{"formula": "rutile SnO2", "sg": "P4_2/mnm", "case": "Sn monovacancy complexed with a F dopant on an O site, charge -2, spin 1/2, about C1 symmetry, nucleus: Sn with 6 O at 1.93 to 2.12 Å, 2.1 Å from the atom with the most spin", "xc": "r²SCAN on HSE06 geometries", "remark": "the isotropic part lacks core polarization", "isotropic ¹¹⁹Sn hyperfine coupling constant A_iso [MHz]": 178, "axial hyperfine parameter b(¹¹⁹Sn) in A∥ = a + 2b [MHz]": 6.11}